Calculated properties

## Pb3SnSe3Te (No. 38), sodium incorporated on the lead sublattice (next to 4 Se and 2 Te), substitution level 1/12
r²SCAN results
substitution energy E_sub: -0.77 eV

## calcium thioaluminate (No. 97), barium incorporated on the calcium sublattice, substitution level 1/4
PET-OMat-S (machine-learned potential) results
substitution energy E_sub: -0.56 eV

## Sc5Si2Sb (No. 69), hafnium incorporated on the scandium sublattice (9-fold site), substitution level 1/20
PBEsol results
substitution energy E_sub: 0.32 eV

## Ca2TiRh4As3 (No. 115), phosphorus incorporated on the arsenic sublattice (4-fold site), substitution level 1/9
r2SCAN+rVV10 results
substitution energy E_sub: -0.32 eV

## Ca2FeN2 (C2/m), S substituting for N (next to 2 Fe), 1 in 12
MS0 results
remark: not the ground state; doubtful: it includes the strain energy of another functional's geometry
substitution energy E_sub: -1.14 eV

## Sc3GaO6 (R-3), Zn substituting for Ga (site 1 of 2), 1 in 4
HSE06 results
remark: doubtful: it includes the strain energy of another functional's geometry
substitution energy E_sub: 3.93 eV

## Ca2MgPd3Sb4 (No. 115), scandium incorporated on the calcium sublattice, substitution level 1/8
HSE06 results
substitution energy E_sub: 0.73 eV

## tantalum (No. 229), substitutional hafnium, substitution level 1/32
BEEF-vdW results
substitution energy E_sub: 0.40 eV

## Ir2Si (No. 62), copper incorporated on the silicon sublattice, substitution level 1/8
r²SCAN results
substitution energy E_sub: 2.20 eV

## RhCo3Al4 (No. 123), nickel incorporated on the rhodium sublattice, substitution level 1/4
PBEsol results
substitution energy E_sub: 0.93 eV

## Rh2O3(II)-type alumina, tellurium incorporated on the aluminum sublattice, substitution level 1/16
r2SCAN+D3(BJ) results
substitution energy E_sub: 10.80 eV

## Mg3Y4Sn (R-3m), Pb substituting for Mg (next to 3 Mg, 3 Sn and 8 Y), 1 in 12
MACE-MPA-0 (machine-learned potential) results
substitution energy E_sub: -0.86 eV

## monoclinic InVO4 (C2/m), Ge substituting for O (site 4 of 5), 1 in 16
mBEEF results
remark: doubtful: it includes the strain energy of another functional's geometry
substitution energy E_sub: 4.37 eV

## BaMgTe2O7 (Ama2), Se substituting for O (site 1 of 5), 1 in 28
r²SCAN results
remark: doubtful: the cell isn't fully relaxed
substitution energy E_sub: 3.03 eV

## Ag4Al5 (C2/m), Pd substituting for Ag (next to 5 Ag and 7 Al), 1 in 12
LDA results
remark: doubtful: it includes the strain energy of another functional's geometry
substitution energy E_sub: -1.56 eV

## Mg2Si2PAs3 (No. 5), germanium incorporated on the phosphorus sublattice, substitution level 1/4
HSE06 results
remark: doubtful: it includes the strain energy of another functional's geometry
substitution energy E_sub: 1.91 eV